{"compound": "Ni6Co3Fe2Mn", "space_group": "P2/m, No. 10", "system": "neutral Fe_Co center (next to 4 Co, 2 Fe, 2 Mn and 4 Ni), cell size N_atoms = 24", "method": "PBEsol", "mean outward NN displacement Δr around the defect [angstrom]": 0.007, "greatest distance moved by any host atom [angstrom]": 0.031}
{"compound": "RbBS3", "space_group": "P21/c", "system": "(001) surface, 11.2 Å film", "method": "HSE06", "average nearest-neighbour interatomic distance [angstrom]": 2.181, "film thickness measured between the outermost atomic centers [angstrom]": 11.16, "minimum atomic pair distance r_min [angstrom]": 1.730}
{"compound": "(0001)-oriented BiYO3 surface", "space_group": "R-3, No. 148", "system": "19.7 Å slab", "method": "r²SCAN", "valence band maximum below the vacuum level [eV]": 6.4}
{"compound": "Zn4Ba3Ge2", "space_group": "C2/m, No. 12", "system": "neutral V_Ba center (site 2 of 2), 27-atom supercell, elemental reference states", "method": "HSE06", "remark": "doubtful: it includes the strain energy of another functional's geometry", "formation enthalpy [eV]": 2.6}
{"compound": "Ga2GeS", "space_group": "I-42d", "system": "(110) surface, 7.9 Å film", "method": "PBEsol+D3", "valence band maximum below the vacuum level [eV]": 4.8}
{"compound": "Ti2HfSi2", "space_group": "P4/mbm, No. 127", "system": "neutral Hf_Ti center, cell size N_atoms = 30", "method": "PBEsol", "N(E) within ~0.4 eV of EF [states/eV per atom]": 0.678}
{"compound": "K2NiF4-type Ca2SiO4", "space_group": "I4/mmm", "method": "MS0", "computed widest band gap in the vicinity of the Fermi level [eV]": 5.072, "computed electronic gap between occupied and empty levels [eV]": 5.072}
{"compound": "Pd6NiAu2Sn6", "space_group": "P3m1", "system": "In substituting for Sn (site 4 of 6), 1 in 18", "method": "r2SCAN+SOC", "remark": "doubtful: it includes the strain energy of another functional's geometry", "substitution energy E_sub [eV]": -0.3}
{"compound": "RbAgC2", "space_group": "P4/mmm", "system": "As substituting for C, 1 in 16", "method": "DD-RSH-CAM", "computed electronic gap between occupied and empty levels [eV]": 2.301, "net spin magnetic moment per cell [Bohr magnetons]": 1, "max. atomic spin moment ms [Bohr magnetons]": 0.454}
{"compound": "In5GaSb6", "space_group": "Pmm2", "system": "Pb substituting for In (site 1 of 3), 1 in 20", "method": "r²SCAN", "remark": "doubtful", "substitution energy E_sub [eV]": 0.9}
{"compound": "Pd3Cu5Co", "space_group": "Imm2, No. 44", "method": "EAM (force field)", "transverse wave speed cT in a polycrystalline solid [km/s]": 1.916, "θD from the mean sound velocity [K]": 274.5}
{"compound": "(010)-oriented GaPdF6 surface", "space_group": "P-1, No. 2", "system": "3.7 Å slab", "method": "PBEsol+DMFT", "highest long-lived on-site d-electron moment in the paramagnetic (PM) phase [Bohr magnetons]": 0.994, "maximum instantaneous local moment of a d shell [Bohr magnetons]": 1.227}
{"compound": "InYBa2Se5", "space_group": "P2_1, No. 4", "system": "Te_Se center (next to 1 Y), 1/20 substitution", "method": "PBEsol", "substitution energy E_sub [eV]": 0.8}
{"compound": "(110)-oriented MoNb4 surface", "space_group": "I4/m, No. 87", "system": "5.1 Å slab", "method": "HSE12", "computed band-gap energy [eV]": 0.0}
{"compound": "(100)-oriented CuIrBa surface", "space_group": "C2/m, No. 12", "system": "5.3 Å slab", "method": "PET-OMat-S (machine-learned potential)", "surface formation energy [J m-2]": 0.5}
{"compound": "Tl5F3Br2", "space_group": "C2/m", "method": "HSE06", "remark": "doubtful: it includes the strain energy of another functional's geometry", "formation energy [eV atom⁻¹]": -1.4}
{"compound": "InSc2S", "space_group": "R-3m, No. 166", "method": "r2SCAN+D3(BJ)", "N(E) within ~0.2 eV of EF [states/eV per atom]": 0.464, "mean magnitude of the group velocity on the Fermi surface [10⁵ m/s]": 4.545}
{"compound": "SnTi3", "space_group": "Pm-3m, No. 221", "system": "Li_Sn center, 1/8 substitution", "method": "HSE06", "N(E) within ~0.4 eV of EF [states/eV per atom]": 0.896}
{"compound": "SiS", "system": "neutral V_Si center in a sheet, 48-atom supercell, Si-rich conditions", "method": "r²SCAN", "formation enthalpy [eV]": 1.9}
{"compound": "(11-20)-oriented Zn2HgSe2Te surface", "space_group": "P3m1, No. 156", "system": "4.2 Å slab", "method": "MS0", "computed band-gap energy [eV]": 2.0}
{"compound": "Rh3Ca2As", "space_group": "R-3m, No. 166", "system": "Ag_Rh center, 1/12 substitution", "method": "HSE06", "N(E) within ~0.4 eV of EF [states/eV per atom]": 0.351}
{"compound": "Co8V", "space_group": "I4/mmm, No. 139", "method": "PBEsol", "remark": "doubtful", "unit-cell parameter a [angstrom]": 7.379, "lattice constant c [angstrom]": 3.467, "density [g cm⁻³]": 9.192, "average nearest-neighbour interatomic distance [angstrom]": 2.432, "minimum atomic pair distance r_min [angstrom]": 2.423}
{"compound": "(10-10)-oriented Sc2GeSe surface", "space_group": "R-3m, No. 166", "system": "6.6 Å slab", "method": "HSE06", "remark": "doubtful: it includes the strain energy of another functional's geometry", "surface formation energy [J m-2]": 1.6}
{"compound": "Y3Se2S2", "space_group": "C2/m", "system": "(001) surface, 20.4 Å film", "method": "BEEF-vdW", "N(E) within ~0.2 eV of EF [states/eV per atom]": 0.289}
{"compound": "FeMnAs", "space_group": "F-43m, No. 216", "method": "PBEsol", "lowest optical-branch frequency at the BZ center (negative for an imaginary mode) [cm^-1]": 225.3}
{"compound": "Ge2O3", "system": "2D sheet", "method": "GAM", "conduction band minimum below the vacuum level [eV]": 2.1}
{"compound": "SnLiS2", "space_group": "R-3m, No. 166", "system": "neutral Li_i center, cell size N_atoms = 28", "method": "r²SCAN", "greatest distance moved by any host atom [angstrom]": 0.537}
{"compound": "CrPS4", "space_group": "C2/m", "system": "sheet, 1 layer", "method": "HSE06", "conduction band minimum below the vacuum level [eV]": 4.4}
{"compound": "NiPdCo6", "space_group": "P3m1, No. 156", "method": "r²SCAN", "N(E) within ~0.4 eV of EF [states/eV per atom]": 0.828, "degree of spin polarisation around EF [%]": -66.79, "max. atomic spin moment ms [Bohr magnetons]": 2.038}
{"compound": "AgCs2F5", "space_group": "P4/mmm, No. 123", "method": "r²SCAN", "unit-cell parameter a [angstrom]": 6.130, "lattice constant c [angstrom]": 4.756}
{"compound": "Sn3Co4Hf8Sb", "space_group": "Cm, No. 8", "method": "PET-OMat-S (machine-learned potential)", "bulk modulus [GPa]": 112}
{"compound": "FeTaZr2", "system": "(110)-oriented film, thickness ≈ 9 Å, Ru substituted for the outermost Fe", "method": "HSE06", "computed band-gap energy [eV]": 0.0}